Simulation summary

Formula & Space group & System & Theory & Remark & Result \\
\hline
InGa$_6$P$_2$As$_5$ & Cm, #8 & As$_{Ga}^{0}$ center (site 1 of 6), 28-atom supercell & LDA & - & calculated HOMO-LUMO gap 0.000 eV \\
La4Pt & I4/m & neutral La vacancy, 25-atom cell, Pt-rich & MACE-MPA-0 (machine-learned potential) & - & E$_{form}$ 0.24 eV \\
Sn$_5$Ge$_6$Si$_5$ & P1, #1 & V$_{Sn}^{0}$ center (site 1 of 5), 32-atom supercell & r2SCAN & - & mean outward relaxation of the nearest neighbours around the defect -0.233 Å; maximum host-atom displacement 0.488 Å \\
Mg4CuGa & C2/c & (001) surface, 7.2 Å film & SG4 & - & vacuum work function 3.63 eV \\
TiCu2Al & Fm-3m & Hf substituting for Cu, 1 in 16 & HSE06 & - & mean density of states in a window of roughly ±0.4 eV centred on E$_F$ 0.392 states/eV per atom \\
Sn$_3$ZnO$_4$ & Amm2, #38 & 2D form, 3-layer slab & r²SCAN+D3(BJ) & - & cleavage energy E$_{cl}$ 0.46 J/m² \\
Pt3Ag2 & R-3m & - & PBEsol & - & average volume per atom 15.5 Å3/atom \\
FeCo$_6$Ge & P$\bar{6}$m2, #187 & Fe$_{Co}^{0}$ center (site 1 of 2), relative to the pure elements, supercell of 24 atoms & r²SCAN+rVV10 & doubtful: it includes the strain energy of another functional's geometry & E$_{form}$ -0.18 eV \\
Gd2O2Te & I4/mmm & (101) surface, 11.2 Å film & PBEsol & - & net magnetic moment μ 2.80 μB per atom \\
CoAlSi & F$\bar{4}$3m, #216 & Al$_{Si}^{0}$ center, relative to the pure elements, supercell of 24 atoms & LDA & doubtful: it includes the strain energy of another functional's geometry & E$_{form}$ 0.36 eV \\
Zr$_3$Pd$_4$ & R$\bar{3}$, #148 & Zn$_{Pd}$ center (site 2 of 3), site fraction 1/16 & HSE06 & - & energy of substitution 1.04 eV \\
TaPt$_4$ & C2/m, #12 & N$_{i}^{0}$ center, 30-site supercell, μ_Pt at the Pt-rich limit & PBEsol & doubtful: it relaxed to a cell whose proportions differ from the given one's by over 8% & E$_{form}$ 0.83 eV \\